compound; case; theory; remark; segregation energy from an interstitial site in bulk NiAl (negative if bound) [eV]
interstitial O at the Σ3 (112)[1-10] symmetric tilt grain boundary in CsCl-type NiAl; most stable interstitial site, one solute atom per 0.80 nm²; r2SCAN; not checked against measurements; -1.07